Calculated properties

formula, case, functional, remark, thermochemical threshold Eth(0 K) [eV]
electron-attachment-induced cleavage of vapor-phase TaCl₂Br into neutral TaClBr and the atomic chlorine anion, -, ωB97M-V//ωB97X-D3(BJ), not checked against measurements; a ground state's spin is unsure, 1.21
dissociative ionization of gas-phase ReO₃F by electron impact to give ReO₃⁺ + F + 2e⁻, -, B2GP-PLYP-D3(BJ)//ωB97X-D3(BJ), not checked against measurements, 15.74
the gas-phase dissociative ionization e⁻ + SiI4 → SiI3⁺ + I + 2 e⁻, -, PBE0-D3(BJ)//ωB97X-D3(BJ), not checked against measurements, 10.07
electron-attachment-induced cleavage of vapor-phase CF₂I₂ into neutral CF₂I and the atomic iodine anion, -, r2SCAN-D4//ωB97X-D3(BJ), not checked against measurements, -1.13
the gas-phase dissociative electron attachment e⁻ + MoO2(NH2)2 → MoO(NH2)2 + O⁻, -, r2SCAN-D4//ωB97X-D3(BJ), not checked against measurements; a ground state's spin is unsure, 5.63
SbCl₂(PH₃)⁻ + Cl dissociation channel of electron attachment to an isolated SbCl₃(PH₃) molecule, -, PBE0-D3(BJ)//ωB97X-D3(BJ), not checked against measurements, 1.44
RhClBr⁻ + Cl dissociation channel of electron attachment to an isolated RhCl₂Br molecule, -, CCSD(T)//ωB97X-D3(BJ), not checked against measurements; a ground state's spin is unsure, -1.29
gas-phase DEA process e⁻ + Si(OH) → Si + OH⁻, -, ωB97M-V//ωB97X-D3(BJ), not checked against measurements, 3.39
the gas-phase dissociative electron attachment e⁻ + B(OEt)3 → B(OEt)2 + OEt⁻, -, B2GP-PLYP-D3(BJ)//ωB97X-D3(BJ), not checked against measurements, 4.14
the gas-phase dissociative electron attachment e⁻ + iPrOH → CH3CHOH + CH3⁻, parent molecule: isopropanol, CCSD(T)//ωB97X-D3(BJ), not checked against measurements, 3.62
gas-phase OH⁺ formation via e⁻ + Re(OH)₂ → Re(OH) + OH⁺ + 2e⁻, -, PBE0-D3(BJ)//ωB97X-D3(BJ), not checked against measurements; a ground state's spin is unsure, 17.48
gas-phase dissociative ionization e⁻ + TaCl5(NHMe2) → TaCl4(NHMe2) + Cl⁺ + 2 e⁻, -, PBE0-D3(BJ)//ωB97X-D3(BJ), not checked against measurements, 16.65
gas-phase dissociative ionization e⁻ + MoO2Cl(NEtMe) → MoO2(NEtMe)⁺ + Cl + 2 e⁻, -, ωB97M-V//ωB97X-D3(BJ), not checked against measurements, 12.28
gas-phase dissociative electron attachment e⁻ + AlCl2(SMe) → AlCl(SMe) + Cl⁻, -, B2GP-PLYP-D3(BJ)//ωB97X-D3(BJ), not checked against measurements, 1.43
gas-phase dissociative ionization e⁻ + SnH3(NMe2) → SnH3⁺ + NMe2 + 2 e⁻, -, r2SCAN-D4//ωB97X-D3(BJ), not checked against measurements, 10.00
the gas-phase dissociative electron attachment e⁻ + Ir(SiH3)(CO)2 → Ir(CO)2 + SiH3⁻, -, B2GP-PLYP-D3(BJ)//ωB97X-D3(BJ), "not checked against measurements; includes a large, rough spin-orbit shift", 1.78